First-principles data

DFT-r2SCAN predicts that Ca replacing Al adjacent to N replacing O (CaAl–NO) in sapphire (Al$_{2}$O$_{3}$) (q = 0) (remark: such values missed their lab check, which had only other elements) has an initial-state chemical shift of the aluminum 2p binding energy for one atom 2.1 Å from the centre of the defect, referenced to the perfect lattice of -0.17 eV, an initial-state chemical shift of the aluminum 2p binding energy for one atom 2.3 Å from the centre of the defect, referenced to the perfect lattice of -0.01 eV, an initial-state chemical shift of the aluminum 2p binding energy for one atom 2.4 Å from the centre of the defect, referenced to the perfect lattice of 0.01 eV, an initial-state chemical shift of the aluminum 2p binding energy for one atom 3.6 Å from the centre of the defect, referenced to the perfect lattice of 0.13 eV and an initial-state chemical shift of the aluminum 2p binding energy for one atom 4.6 Å from the centre of the defect, referenced to the perfect lattice of 0.66 eV.
DFT-r2SCAN gives Sr replacing La adjacent to the H interstitial (Sr$_{La}$–H$_{i}$) in rhombohedral LaAlO$_{3}$ (#167) (q = 0) (remark: such values missed their lab check, which had only other elements) an initial-state chemical shift of the aluminum 2p binding energy for one atom 2.6 Å from the centre of the defect, referenced to the perfect lattice of 0.24 eV, an initial-state chemical shift of the aluminum 2p binding energy for one atom 2.7 Å from the centre of the defect, referenced to the perfect lattice of 0.11 eV, an initial-state chemical shift of the lanthanum 3d binding energy for one atom 3.1 Å from the centre of the defect, referenced to the perfect lattice of -0.01 eV and an initial-state chemical shift of the lanthanum 3d binding energy for one atom 3.4 Å from the centre of the defect, referenced to the perfect lattice of 0.15 eV.